We ran r2SCAN with HSE06 band edges on a P monovacancy in ordered GaSb0.5P0.5 (space group I-42d) and found that its emission linewidth at room temperature for electron capture by the +1 charge state is 0.33 eV.

We ran r2SCAN meta-GGA on CaMg2F6(20-1) (space group C2/m) (F-terminated, with Mg beneath) and found that its filled surface-state level above E_v is 0.50 eV and its directionally averaged tensile surface stress is 0.3 N/m.

When KNH2SO3(100) (space group Pbcm) (O-terminated, with S beneath, from the bulk band edges) is calculated with HSE06 hybrid DFT, the electron affinity (EA) is 1.89 eV.

We ran r2SCAN meta-GGA on HoNiB4(101) (space group I4/mmm) (NiB2-terminated, with Ho beneath) and found that its workfunction is 3.35 eV.

We ran r2SCAN+rVV10 with HSE06 band edges on F substituting for Te in Ag2GaAlTe4 (space group I-4) and found that its zero-phonon energy for electron capture at a centre of charge +1 is 0.83 eV, its lattice reorganization energy λ (e⁻ capture, initial q = +1) is 0.82 eV, its average phonon energy for electron capture in charge state +1 is 15 meV, its S (Huang–Rhys, lower bound) for e⁻ capture at q = +1 is 55.6 and its classical CC-diagram barrier to nonradiative electron trapping by a defect of charge +1 is 0.00 eV.

We ran HSE06 hybrid DFT on a Ga monovacancy in ordered In0.5Ga0.5N (space group Pmc2_1) and found that its (3+/2+) defect level above the top of the valence band is 0.21 eV, its (3+/2+) defect level below the bottom of the conduction band is 1.38 eV, its (2+/+) defect level above the top of the valence band is 0.64 eV, its (2+/+) defect level below the bottom of the conduction band is 0.94 eV, its (+/0) defect level above the top of the valence band is 1.57 eV and its (+/0) defect level below the bottom of the conduction band is 0.01 eV.

When S substituting for F in LiTaF6 (space group R-3) is calculated with r2SCAN with HSE06 band edges (remark: further charges may be stable), the unpaired electron count at charge +3 is 0.00, the unpaired electron count at charge +1 is 0.00, the unpaired electron count at charge 0 is 1 and the unpaired electron count at charge -1 is 0.00.

We ran r2SCAN meta-GGA on the (11-21) surface of TbPdIn (space group P-62m) (ending in PdIn over Tb and, on the other side, ending in 2 Pd over 2 Tb) and found that its surface energy averaged over both terminations is 1.13 J/m^2 and its mean surface stress (f_xx + f_yy)/2 (tension positive) is 1.1 N/m.

We ran r2SCAN meta-GGA on the (010) surface of Hf2Ga3 (space group Fdd2) (ending in half a plane of Ga over Hf) and found that its workfunction is 4.07 eV.

When the H interstitial in Ge3Sb2O9 (space group P6_3/m) (under the most favorable growth conditions for the defect) is calculated with r2SCAN+rVV10 with HSE06 band edges, the defect formation energy at the valence band maximum (q = +1) is -1.29 eV and the defect formation energy at the valence band maximum (q = -1) is 4.14 eV.

When a neutral N monovacancy in ordered In0.125Al0.875N (space group Cm) (4b position, fractional coordinates (0.03, 0.27, 0.19), nitrogen-rich conditions) is calculated with r2SCAN meta-GGA, the energy of formation is 4.49 eV.

When La2NiIrO6 (space group P21/c) is calculated with r2SCAN+U, the heat of formation is -2.49 eV atom⁻¹.

We ran r2SCAN+U on CaV2O4(001) (space group P2_1/c) (Ca-terminated, with O beneath, from the bulk band edges) and found that its electron affinity (EA) is 1.57 eV.

When the Li interstitial in Zn3O(SO4)2 (space group P2_1/m) (under the most favorable growth conditions for the defect) is calculated with r2SCAN with HSE06 band edges (remark: further charges may be stable), the defect formation energy at the valence band maximum (q = +1) is -2.16 eV and the defect formation energy at the valence band maximum (q = 0) is 2.92 eV.

We ran r2SCAN with HSE06 band edges on Ru substituting for Sn in tetragonal rutile SnO2 (under the most favorable growth conditions for the defect) and found that its defect formation energy at the valence band maximum (q = +2) is -1.67 eV, its defect formation energy at the valence band maximum (q = +1) is -1.27 eV, its defect formation energy at the valence band maximum (q = 0) is 0.42 eV and its defect formation energy at the valence band maximum (q = -1) is 3.82 eV.

When LiSrP(0001) (space group P6_3/mmc) (terminated by a half layer of Sr, with LiP beneath, from the bulk band edges) is calculated with HSE06 hybrid DFT (remark: The ionisation energy lies outside the usual range, so it may be wrong), the VBM depth below vacuum is 1.75 eV.